First-principles data

Σ17 (530)[001] symmetric tilt grain boundary in C11b MoSi2; DFT (r2SCAN) (remark: not checked against measurements); GBE 1.778 J m-2; area-normalised excess volume 0.19 Å
the Σ37 (610)[001] symmetric tilt grain boundary in fcc Ag; DFT-PBEsol (remark: the same calculation in r2SCAN missed its lab check); grain boundary formation energy 0.631 J m-2